DFT results

r²SCAN run on Ba₃SrAu₄Sn₂ in C2 finished: E_form = -0.80 eV per atom
r2SCAN+SOC run on Cu2HgSnSe2Te2 in C2 (remark: doubtful: it includes the strain energy of another functional's geometry) finished: E_form = -0.26 eV per atom
PBEsol run on M-type LuTaO₄ in C2/c finished: E_form = -3.31 eV per atom
HSE06 run on MgSn₅Te₆ in C2/m (remark: doubtful: it includes the strain energy of another functional's geometry) finished: E_form = -0.38 eV per atom
r2SCAN+SOC run on LaPtGe₂ in Cmcm finished: E_form = -1.01 eV per atom
SevenNet-0 (machine-learned potential) run on Mn4Co8Pb3Sb in Pm-3m finished: E_form = 0.16 eV per atom
PET-OMat-S (machine-learned potential) run on Ag₂In₃Sn₂ in C2/m finished: E_form = 0.03 eV per atom
PBEsol run on ZnSnSb₂ in I4̄2d finished: E_form = -0.02 eV per atom
LDA run on BaSiTe3 in P-1 (remark: doubtful: it includes the strain energy of another functional's geometry) finished: E_form = -0.67 eV per atom
SevenNet-0 (machine-learned potential) run on Ti7FeCo5 in Cm finished: E_form = -0.39 eV per atom
r2SCAN+rVV10 run on ZnSnSCl₂ in Cmcm finished: E_form = -1.06 eV per atom
r2SCAN-L run on Mo8Cr in I4/mmm (remark: doubtful: it includes the strain energy of another functional's geometry) finished: E_form = 0.04 eV per atom
r²SCAN run on Mn₃Fe₆CoNi₅ in Cm (remark: doubtful) finished: E_form = 0.07 eV per atom
vdW-DF2 run on ScCuIn in P6̄2m (remark: doubtful: it includes the strain energy of another functional's geometry) finished: E_form = -0.23 eV per atom
r²SCAN run on CaBi₂O₄ in Fdd2 (remark: doubtful: it includes the strain energy of another functional's geometry) finished: E_form = -1.77 eV per atom
OFR2 run on Zr3Ta3NiGe2 in P-62m (remark: doubtful: it includes the strain energy of another functional's geometry) finished: E_form = -0.33 eV per atom
rVV10 run on ZrS2I2 in C2/m, sheet, 1 layer finished: E_form = -1.15 eV per atom
optPBE-vdW run on RbScHgBr₆ in P312 (remark: doubtful: it includes the strain energy of another functional's geometry) finished: E_form = -1.56 eV per atom
r2SCAN+D3(BJ) run on Pd8CdGa3 in P1 finished: E_form = -0.55 eV per atom
r²SCAN run on BaMoFeP₂ in I4̄m2 (remark: doubtful: it includes the strain energy of another functional's geometry) finished: E_form = -0.79 eV per atom
MS-PBEl run on YWN₃ in C2/m (remark: doubtful: it includes the strain energy of another functional's geometry) finished: E_form = -0.84 eV per atom
r²SCAN run on Pd2Cu2Sn in C2/m finished: E_form = -0.25 eV per atom
HSE06 run on Au3InBiSb in Amm2 (remark: doubtful: it includes the strain energy of another functional's geometry) finished: E_form = -0.10 eV per atom
MS-B86bl run on SrMgAg₅ in I4̄m2 (remark: doubtful: it includes the strain energy of another functional's geometry) finished: E_form = -0.22 eV per atom
AM05 run on Ag4Zn in C2/m finished: E_form = -0.03 eV per atom
MACE-MPA-0 (machine-learned potential) run on Pt₅Pd₄ in Immm finished: E_form = -0.03 eV per atom
MACE-MPA-0 (machine-learned potential) run on CuSn₂As₃ in Cc finished: E_form = -0.06 eV per atom
r2SCAN+D3(BJ) run on Sb₄P₂TeS₃ in Cm finished: E_form = -0.17 eV per atom
rVV10 run on SnPtO₄ in C2/m, atomically thin sheet, 1 layer finished: E_form = -1.03 eV per atom
HSE06 run on In₄Ga₄N₇As in Pm finished: E_form = -0.03 eV per atom
PBEsol run on CdHg2Te3 in I-4m2 finished: E_form = -0.22 eV per atom
MS2 run on Ti₂TaGe₂ in P4/mbm (remark: doubtful: it includes the strain energy of another functional's geometry) finished: E_form = -0.68 eV per atom